r²SCAN predicts that NiPt3 in Pmmn has a calculated band gap with spin-orbit coupling of 0.00 eV.
r²SCAN gives KOsSbO6 in Imma a calculated band gap with spin-orbit coupling of 0.00 eV.